A freestanding sheet of F<sub>2</sub>MnO<sub>6</sub>S<sub>2</sub> (P-3) (3-layer-thick film) was studied in HSE06+D3(BJ), where its calculated bandgap equals 6.2 eV.
A freestanding sheet of GeScSe<sub>3</sub> (Cmc2<sub>1</sub>) (2-layer-thick film) was studied in vdW-DF-C09, where its cleavage energy equals 0.3 J/m2.
Within SOGGA, neutral Ni on the Ga site (NiGa) in GaLa<sub>2</sub>Ni<sub>2</sub> (Cmmm) (30-atom host supercell) is found to have a near-Fermi-level density of states (DOS, window half-width ≈ 0.4 eV) of 0.807 states/eV per atom.
Within HSE06, neutral W on the Mo site (WMo) in Al<sub>2</sub>MoW (P4mm) (32-atom cell, chemical potentials of the pure elements) (remark: doubtful: it includes the strain energy of another functional's geometry) is found to have a formation energy of 0.3 eV.
Within r2SCAN+rVV10, Cl at a substitutional site (ClC) (site 2 of 2) in graphite (C) (P6<sub>3</sub>/mmc) (2.78% Cl doping) (remark: doubtful: the moment doesn't fit the electron count, so bands are partly filled on this k-mesh) is found to have a total spin magnetic moment of the cell of 0.656 μB and a highest spin moment of any atom of 0.072 μB.
A (010)-oriented film of ScZn<sub>2</sub>Zr (parent-cubic {110} orientation, thickness of about 14 Å, with replacement of the outermost scandium by lutetium) was studied in SOGGA, where its workfunction equals 3.8 eV.
Within WC, Nb substituting for Mo in WMoSn (I4/mmm) (1 in 10) is found to have a near-Fermi-level density of states (DOS, window half-width ≈ 0.4 eV) of 0.434 states/eV per atom.
The (100) face of perovskite O<sub>3</sub>RuY (t<sub>film</sub> = 11.6 Å) was studied in r2SCAN, where its surface formation energy equals 1.7 J/m2.
Neutral Y on the In site (YIn) in InPY<sub>2</sub> (R-3m) (28-atom host supercell) was studied in vdW-DF3-opt1, where its near-Fermi-level density of states (DOS, window half-width ≈ 0.4 eV) equals 0.647 states/eV per atom.
An In substitutional on Zn (InZn) (next to 8 Ca) in AuCa<sub>6</sub>Zn<sub>5</sub> (C2/m) (1 in every 15 substituted) was studied in r2SCAN, where its substitution energy equals -0.7 eV.
TiMoCu (P4/nmm) was studied in HSE06, where its near-Fermi-level density of states (DOS, window half-width ≈ 0.2 eV) equals 0.380 states/eV per atom.
Within PBEsol, the (010) face of AsBi<sub>2</sub>La<sub>4</sub>N<sub>2</sub> (C2/m) (t<sub>film</sub> = 4.2 Å) is found to have a workfunction of 2.6 eV.
The (0001) surface of Pd3Te2 (R32) (7.9 Å film) was studied in PET-OMat-S (machine-learned potential), where its surface formation energy equals 0.9 J/m2.
Within OFR2, Bi<sub>2</sub>CsF<sub>7</sub> (Cmmm) is found to have an orientationally averaged effective hole mass (harmonic average) of 0.766 m0.
AsBi<sub>3</sub>Li<sub>4</sub>Mg<sub>4</sub> (P-43m) was studied in DD-r2SCANH, where its calculated bandgap equals 1.4 eV.
A Te substitutional on B (TeB) in zinc-blende BP (F-43m) (1 in every 27 substituted) was studied in PBEsol (remark: doubtful: the moment doesn't fit the electron count, so bands are partly filled on this k-mesh), where its total spin magnetic moment of the cell equals 0.615 μB and its highest spin moment of any atom equals 0.042 μB.
Within PET-OMAD-S (machine-learned potential), BaCs<sub>2</sub>S<sub>4</sub>Sn<sub>2</sub> (C2/m) is found to have a heat of formation of -1.1 eV atom⁻¹.
Neutral Ru on the Cu site (RuCu) (site 8 of 8) in Al<sub>2</sub>Cu<sub>8</sub>NiRu (P3m1) (36-atom host supercell) was studied in r2SCAN+SOC, where its near-Fermi-level density of states (DOS, window half-width ≈ 0.4 eV) equals 0.531 states/eV per atom.
Within SG4, GeHfNi (Pnma) is found to have a near-Fermi-level density of states (DOS, window half-width ≈ 0.4 eV) of 0.400 states/eV per atom.
Al<sub>2</sub>As<sub>3</sub>In<sub>2</sub>P (Amm2) was studied in r2SCAN+D3(BJ)-ATM, where its calculated widest band gap in the vicinity of the Fermi level equals 1.443 eV and its calculated HOMO-LUMO energy gap ΔE<sub>HL</sub> equals 1.443 eV.
Within r2SCAN, Zn2ZrTi3O10 (Cm) is found to have an orientationally averaged effective hole mass (harmonic average) of 2.918 m0.
An Y substitutional on Ca (YCa) in CaO<sub>5</sub>Sr<sub>4</sub> (I4/m) (1 in every 4 substituted) was studied in HSE06 (remark: doubtful: it includes the strain energy of another functional's geometry), where its substitution energy equals 0.3 eV.
A Mn substitutional on Co (MnCo) (next to 2 Co, 4 Cr and 6 Hf) in CoCrHf (Amm2) (1 in every 12 substituted) was studied in r2SCAN+rVV10 (remark: doubtful: it includes the strain energy of another functional's geometry), where its substitution energy equals 0.3 eV.
VMo3Ga2C2 (P3m1) was studied in SG4 (remark: doubtful: it includes the strain energy of another functional's geometry), where its heat of formation equals -0.3 eV atom⁻¹.